Calculations on WMoO6 [#35] (initial structure: Cmm2, variant 2) with PET-OMat-S (machine-learned potential) (remark: doubtful: a label or description may not fit the structure that was computed) yield an energy relative to the Cmm2 (form 1) structure of -0.090 meV/atom.